Computed values

clean GaP(110), reaction Be (adatom) + Ga (top layer) → Be (top layer) + Ga (adatom) (an adatom's exchange into the top layer), 1.25 nm² cell / RPBE//r2SCAN+rVV10 (remark: not checked against measurements) / forward reaction barrier, E<sub>a</sub>,fwd: 0.39 eV / reverse barrier height E<sub>b</sub>,rev: 1.73 eV
SiBCN (amorphous, 8 at% H, model formula Si<sub>28</sub>B<sub>24</sub>N<sub>54</sub>C<sub>8</sub>H<sub>10</sub>), reaction Si-C + CH3OH → Si-OCH3 + H-C of one molecule with one Si-C bond, at a typical Si–C linkage of 1.9 Å, target Si bonded to 3 N and 1 C, leaving C to 2 B and 2 Si, with Si–C–X angles of 99°, 107° and 119° / r2SCAN on r2SCAN+rVV10 geometries (remark: barely checked against measurements; the glass is a bond-switching model; other bonds change too; this glass's gap and easiest reactions may be those of defects; probably about 0.2 eV too low, to judge by coupled cluster on molecules; the highest of 2 saddles; includes the molecule's move from another atom, where it may react more easily) / energy barrier relative to the most stable pre-reaction complex at the bond: 7.21 eV
MgF<sub>2</sub>(110) surface, ligand transfer F* + HBr → Br* + HF, which hands Br to a top Mg atom (originally bonded to 5 F), simulation cell with a 1.58 nm² cross-section parallel to the surface / HSE06-D3(BJ)//r2SCAN+rVV10 (remark: r2SCAN+rVV10 missed its lab check on barriers; no saddle was found; the ligand ends on another atom) / ΔE‡ relative to the adsorbed state: 1.04 eV
surface-fluorinated wurtzite ZnO(10-10), θ(F) = 11.9 nm⁻², ligand transfer F* + B(NMe2)3 → NMe2* + BF(NMe2)2, which hands NMe2 to a top Zn atom (originally bonded to 4 F and 1 O), simulation cell with a 1.34 nm² cross-section parallel to the surface / rev-vdW-DF2//r2SCAN+rVV10 (remark: r2SCAN+rVV10 missed its lab check on barriers; a structure isn't fully relaxed; its electronic state is in doubt; other bonds change too; the path was followed in a higher electronic state; the surface is metastable, as it has a lower form) / ΔE‡ relative to the adsorbed state: 1.13 eV / transition-state energy relative to the separated reactants: 0.21 eV / activation energy of the reverse reaction, measured from the adsorbed products: 1.08 eV
hydroxylated anatase TiO<sub>2</sub>(001) with 4.7 terminal OH/nm², reaction O-H* + Si2Cl6 → O-Si(SiCl3)Cl2* + HCl (first ligand exchange; SiCl3 = trichlorosilyl), cell cross-section 1.28 nm² parallel to the surface / HSE06-D3(BJ)//r2SCAN+rVV10 (remark: r2SCAN+rVV10 missed its lab check on barriers; other bonds change too; the saddle may be that of another motion) / activation energy from an intermediate: 0.55 eV / transition-state energy relative to the separated reactants: -0.28 eV / E<sub>a</sub>,rev (from an intermediate): 0.56 eV
In<sub>0.5</sub>Ga<sub>0.5</sub>As(110) (clean surface), etch step *AsH + HBr(g) → Br (on 1 In) + *AsH-H (HBr splitting its H-Br bond; once the site has reacted with 1 HBr), computational cell spanning 1.46 nm² in the surface plane / rev-vdW-DF2//r2SCAN+rVV10 (remark: not checked against measurements; a barrierless path may exist; a lower path may exist; the alloy is an ordered stand-in) / intrinsic activation barrier (referenced to the adsorbed reactants): 0.73 eV / transition-state energy relative to the separated reactants: 0.07 eV / back-reaction barrier: 0.57 eV
pristine rutile SnO<sub>2</sub>(110), etch step PF3(g) → F (on 1 Sn) + PF2 (on 1 O and 1 Sn) (PF3 breaking its P-F bond), computational cell spanning 1.29 nm² in the surface plane / rev-vdW-DF2//r2SCAN+rVV10 (remark: not checked against measurements; sensitive to the slab's thickness) / intrinsic activation barrier (referenced to the adsorbed reactants): 0.31 eV / transition-state energy relative to the separated reactants: -0.32 eV / back-reaction barrier: 1.35 eV / overall energy barrier (largest rise from any state to a later one): 0.31 eV
As-dimer-terminated GaAs(100)-(2×2) with one H per dimer, etch step *Ga + *AsH + HF(g) + HF(g) → *Ga-F + *AsH-H + HF(g) (HF splitting its H-F bond over Ga and AsH, with a second HF as the proton's relay), simulation cell with a 1.28 nm² cross-section parallel to the surface / r2SCAN+rVV10 (remark: not checked against measurements) / ΔE‡ relative to the adsorbed state: 1.03 eV / transition-state energy relative to the separated reactants: 0.15 eV / reverse activation barrier relative to an intermediate: 1.03 eV
clean InP(110), reaction In(CH3)3(g) → In(CH3)2* + CH3* (dissociative adsorption; In(CH3)2 goes to the P atom and CH3 to the In atom) at two bonded surface atoms (bare In and bare P), 1.47 nm² cell / r2SCAN+rVV10 (remark: this method missed its lab check on barriers; a barrierless path may exist; a lower path may exist; other bonds change too) / barrier height relative to the starting point of the path: 0.51 eV / transition-state energy relative to the separated reactants: -0.95 eV / energy barrier in the reverse direction: 0.56 eV
unpassivated GaP(110) surface, etch step *GaBr + HBr(g) → *GaBr-Br + H (on 1 P), where Br is shared with Ga (HBr splitting its H-Br bond; once the site has reacted with 1 HBr), simulation cell with a 1.25 nm² cross-section parallel to the surface / ωB97M-V//r2SCAN+rVV10 (remark: not checked against measurements; a barrierless path may exist; a higher saddle may lie on the way; the saddle covers only a later part of the step) / reaction barrier with respect to the path's starting point: 1.03 eV / transition-state energy relative to the separated reactants: -0.74 eV
Ge(001)-(2×1) with all other surface sites capped by H, reaction SiH3Cl(g) → SiH2Cl* + H* (dissociative adsorption; SiH2Cl goes to the Ge atom and H to the Sn atom) at the two atoms of one dimer (bare Ge and bare Sn), cell cross-section 2.56 nm² parallel to the surface / HSE06-D3(BJ)//r2SCAN+rVV10 with a ωB97M-V cluster correction (remark: r2SCAN+rVV10 missed its lab check on barriers) / transition-state energy relative to the adsorbed state: 1.14 eV / transition-state energy relative to the separated reactants: 0.54 eV / reverse barrier height E<sub>b</sub>,rev: 2.06 eV / overall energy barrier (largest rise from any state to a later one): 1.14 eV
Si(100)-(2×1), with one Br on each dimer atom, etch step (*Si)2(*SiBr)SiBr + H2O(g) → (*Si)2(*SiBr)Si(OH) + HBr(g) (H2O replacing Br), 1.18 nm² cell / rev-vdW-DF2//r2SCAN+rVV10 (remark: r2SCAN+rVV10 missed its lab check on barriers; a higher saddle may lie on the way; the saddle covers only a later part of the step; the saddle may be that of another motion) / intrinsic activation barrier (referenced to the adsorbed reactants): 0.80 eV / transition-state energy relative to the separated reactants: 0.53 eV / max(E<sub>later</sub> − E<sub>earlier</sub>) over all pairs of states on the reaction pathway, desorption included: 0.80 eV
otherwise H-terminated 4H-SiC(0001) with bilayer steps, reaction SiH2Cl* + H* → SiH2* + HCl(g) (elimination from an adsorbed fragment; the group's Cl leaves with the other site's H, and its Si atom bonds to that site) at an atom of a step's edge and a top atom bonded to it (C-SiH2Cl and Si-H), cell cross-section 2.62 nm² parallel to the surface / r2SCAN+rVV10 (remark: not checked against measurements; the reference surface relaxed to a lower form) / forward reaction barrier, E<sub>a</sub>,fwd: 2.84 eV
amorphous ZrF<sub>4</sub>, ligand transfer F* + Hhfac → hfac* + HF, which hands hfac to a top Zr atom (originally bonded to 6 F), simulation cell with a 1.39 nm² cross-section parallel to the surface / r2SCAN+rVV10 (remark: this method missed its lab check on barriers; one site of one small amorphous model; the saddle may be that of another motion) / ΔE‡ relative to the adsorbed state: 0.64 eV / transition-state energy relative to the separated reactants: -0.62 eV / activation energy of the reverse reaction, measured from the adsorbed products: 0.11 eV
a-GeSe, reaction Ge-Ge + H2 → Ge-H + H-Ge of one molecule with one Ge-Ge bond, for the bond that gave the lowest TS in the search / r2SCAN+rVV10 (remark: barely checked against measurements; a learned potential made the glass; probably about 0.2 eV too low, to judge by coupled cluster on molecules) / energy barrier relative to the most stable pre-reaction complex at the bond: 0.41 eV
hydroxylated Al<sub>2</sub>O<sub>3</sub>(0001) of the α phase, with 15.3 bridging OH groups per nm², reaction O-H* + Ge(OEt)4 → O-Ge(OEt)3* + EtOH (first ligand exchange), calculated in a cell of 1.37 square nanometers / RPBE//r2SCAN+rVV10 (remark: r2SCAN+rVV10 missed its lab check on barriers) / transition-state energy above the adsorbed reactants: 0.38 eV / transition-state energy relative to the separated reactants: 1.39 eV / reverse barrier height measured from the adsorbed product state: 0.96 eV / overall barrier E<sub>b</sub> (biggest climb from any state to a downstream state, up to and including desorption): 1.39 eV
a-SiO<sub>2</sub> (4.1 F/nm²), etch step (*O)2SiF2 + HCl(g) → (*O)SiClF2 + *OH (HCl breaking the Si-O back bond; once the site has reacted with 1 HF), at the Si atom initially bonded to two F (1.56, 1.57 Å) and two O (1.60, 1.60 Å), 1.60 Å bond cleaved, 1.45 nm² surface cell / HSE06-D3(BJ)//r2SCAN+rVV10 with a ωB97M-V cluster correction (remark: r2SCAN+rVV10 missed its lab check on barriers; one patch of a glass that a learned potential made; one site of one small amorphous model; the surface is metastable, as it has a lower form) / intrinsic activation barrier (referenced to the adsorbed reactants): 1.45 eV / transition-state energy relative to the separated reactants: 1.19 eV / back-reaction barrier: 1.01 eV / overall energy barrier (largest rise from any state to a later one): 1.45 eV
hydroxylated hexagonal La2O3(0001), with 10.0 OH per nm², reaction O-H* + O-Zr(NMe2)3* → (O)2Zr(NMe2)2* + HNMe2 (later ligand exchange; following O-H* + Zr(NMe2)4 → O-Zr(NMe2)3* + HNMe2; the grafted Zr is bonded to one O and two OH of the surface), 1.20 nm² cell / r2SCAN+rVV10 (remark: this method missed its lab check on barriers) / forward reaction barrier, E<sub>a</sub>,fwd: 0.27 eV / reverse reaction barrier relative to the adsorbed product state: 0.75 eV / max(E<sub>j</sub> − E<sub>i</sub>) over all states i and later states j of the reaction path, including the desorbed state: 0.72 eV
hydroxylated monoclinic-phase HfO<sub>2</sub>(-111) slab with 2.3 on-top OH, 2.3 bridging OH and 2.3 H<sub>2</sub>O per nm², reaction O-H* + AlMe2(OiPr) → O-AlMe(OiPr)* + CH4 (first ligand exchange), cell cross-section 1.31 nm² parallel to the surface / ωB97M-V//r2SCAN+rVV10 (remark: r2SCAN+rVV10 missed its lab check on barriers; other bonds change too) / transition-state energy relative to the adsorbed state: 0.84 eV
α-AlF3(11-20), ligand transfer F* + SiCl4 → Cl* + SiFCl3, which hands Cl to a top Al atom (originally bonded to 5 F), 1.39 nm² cell / HSE06-D3(BJ)//r2SCAN+rVV10 (remark: r2SCAN+rVV10 missed its lab check on barriers) / ΔE‡ relative to the adsorbed state: 0.35 eV / transition-state energy relative to the separated reactants: -0.34 eV / activation energy of the reverse reaction, measured from the adsorbed products: 0.43 eV
a-Si<sub>2</sub>N<sub>2</sub>O with coverages of 1.7 nm⁻² for NH<sub>2</sub>, 3.4 nm⁻² for OH and 3.4 nm⁻² for NH, etch step (*N)(*O)2Si(NH2) + HF(g) → (*O)2SiF(NH2) + *NH (HF breaking the Si-N back bond, with a neighbouring group of the surface as the proton's relay), at the Si atom initially bonded to two O (1.63, 1.64 Å) and two N (1.71, 1.72 Å), 1.72 Å bond cleaved, 1.18 nm² surface cell / r2SCAN+rVV10 (remark: this method missed its lab check on barriers; its edge-sharing tetrahedra may be unusually reactive; one patch of a glass that a learned potential made; one site of one small amorphous model; the saddle covers only part of the step; the surface is metastable, as it has a lower form) / intrinsic activation barrier (referenced to the adsorbed reactants): 0.65 eV / transition-state energy relative to the separated reactants: -0.34 eV / E<sub>a</sub>,rev (from an intermediate): 0.38 eV
silicon-rich hydrogenated amorphous silicon nitride (SiN:H) with 13% H (modelled as Si52N56H16), reaction Si-H + HBr → Si-Br + H2 of one molecule with one Si-H bond, at one 1.48 Å bond picked as typical, with the attacked Si bonded to 1 H, 2 N and 1 Si, and the leaving H to 1 Si / r2SCAN on r2SCAN+rVV10 geometries (remark: barely checked against measurements; the glass is a bond-switching model; other bonds change too; probably about 0.2 eV too low, to judge by coupled cluster on molecules; the highest of 3 saddles; the molecule is no longer intact at the start; a higher saddle may lie on the way) / energy barrier relative to the most stable pre-reaction complex at the bond: 1.91 eV
amorphous CaMgSi2O6, reaction Si-O + NH3 → Si-NH2 + H-O of one molecule with one Si-O bond, at the bond with the lowest transition state found / rev-vdW-DF2 on r2SCAN+rVV10 geometries (remark: barely checked against measurements; a learned potential made the glass; probably about 0.2 eV too low, to judge by coupled cluster on molecules; the search is unsure in glasses with a metal; includes the molecule's move from another atom, where it may react more easily) / energy barrier relative to the most stable pre-reaction complex at the bond: 0.47 eV
unpassivated clean GaN(10-10) surface, reaction N2H4(g) → NH2* + NH2* (dissociative adsorption; NH2 goes to the Ga atom and NH2 to the N atom) at two bonded surface atoms (bare Ga and bare N), cell cross-section 1.32 nm² parallel to the surface / r2SCAN+rVV10 (remark: this method missed its lab check on barriers; its electronic state is in doubt) / transition-state energy relative to the adsorbed state: 3.01 eV / transition-state energy relative to the separated reactants: 0.83 eV / reverse barrier height E<sub>b</sub>,rev: 2.86 eV
β-Si3N4(0001) with 6.0 NH2 and 6.0 NH per nm², etch step (*N)2(*NH)Si(SH) + HF(g) → (*N)2(*NH)SiF + H2S(g) (HF replacing SH), 1.50 nm² cell / RPBE//r2SCAN+rVV10 (remark: r2SCAN+rVV10 missed its lab check on barriers) / intrinsic activation barrier (referenced to the adsorbed reactants): 2.13 eV
Si0.5Ge0.5(100)-(2×1), with one Cl on each dimer atom, etch step (*Ge)2(*GeCl)SiCl + Cl(g) → (*Ge)(*GeCl)SiCl2 + *Ge• (Cl• breaking the Si-Ge back bond, from the Si side), at a site where one Si atom starts bonded to Cl at 2.04, Ge at 2.38, Ge at 2.39, Ge at 2.46 Å, 1.22 nm² cell / HSE06-D3(BJ)//r2SCAN+rVV10 (remark: this method missed its lab check on barriers; one random arrangement of the alloy; semilocal DFT tends to lower or remove radicals' barriers; the saddle may be that of another motion) / ΔE‡ relative to the adsorbed state: 0.02 eV
otherwise uncovered (110) surface of GaSb, reaction SiH3* → SiH2* + H* (decomposition of an adsorbed fragment; the group's H moves to a surface Ga atom that is two bonds from its site, and its Si atom bonds to a surface Sb atom that is bonded to its site) at two bonded surface atoms (Ga-SiH3 and Sb-H), cell cross-section 1.58 nm² parallel to the surface / HSE06-D3(BJ)//r2SCAN+rVV10 (remark: r2SCAN+rVV10 missed its lab check on barriers) / forward reaction barrier, E<sub>a</sub>,fwd: 1.36 eV / reverse barrier height E<sub>b</sub>,rev: 0.62 eV
Ge(100)-(2×1):H with one H per dimer atom, etch step (*Ge)GeH3 + *Ge-H → *Ge + *Ge + GeH4(g) (GeH4 leaving, with a neighbour's H; once the site has reacted with 2 H2), computational cell spanning 1.28 nm² in the surface plane / RPBE//r2SCAN+rVV10 (remark: r2SCAN+rVV10 missed its lab check on barriers) / kinetic barrier: 1.08 eV / max(E<sub>later</sub> − E<sub>earlier</sub>) over all pairs of states on the reaction pathway, desorption included: 1.08 eV
AlN(10-10), with one OH on each top Al and one H on each top N, reaction O-H* + WF6 → O-WF5* + HF (first ligand exchange), 0.93 nm² cell / r2SCAN+rVV10 (remark: this method missed its lab check on barriers; other bonds change too) / transition-state energy relative to the adsorbed state: 0.38 eV / max(E<sub>j</sub> − E<sub>i</sub>) over all states i and later states j of the reaction path, including the desorbed state: 0.78 eV
bare (001) surface of monoclinic ZrO<sub>2</sub>, etch step *OH + *OH → *O + H2O(g) (H2O forming from OH and a neighbouring OH; once the site has reacted with 2 HF), computational cell spanning 1.07 nm² in the surface plane / r2SCAN+rVV10 (remark: not checked against measurements; the initial surface may have a lower form; the surface is metastable, as it has a lower form) / kinetic barrier: 1.04 eV / activation energy of the reverse reaction starting from the adsorbed products: 0.05 eV
ScF3(100) at its fivefold site, ligand transfer F* + SiBr4 → Br* + SiFBr3, which hands Br to a top Sc atom (originally bonded to 5 F), 1.62 nm² cell / r2SCAN+rVV10 (remark: this method missed its lab check on barriers) / ΔE‡ relative to the adsorbed state: 0.23 eV / transition-state energy relative to the separated reactants: -0.49 eV / activation energy of the reverse reaction, measured from the adsorbed products: 0.50 eV
a-Hf<sub>2</sub>Si<sub>2</sub>O<sub>5</sub>N<sub>2</sub>, reaction Si-O + HBr → Si-Br + H-O of one molecule with one Si-O bond, site selected for a low-energy activated complex, Si–O distance 1.61 Å, first shell of 3 O and 1 N for the attacked Si and 2 Si for the leaving O, Si–O–Si = 176° / PBE0-D3(BJ) on r2SCAN+rVV10 geometries (remark: barely checked against measurements; a learned potential made the glass; other bonds change too; probably about 0.2 eV too low, to judge by coupled cluster on molecules; the search is unsure in glasses with a metal; includes the molecule's move from another atom, where it may react more easily; the attacked bond doesn't fully break) / energy barrier relative to the most stable pre-reaction complex at the bond: 0.62 eV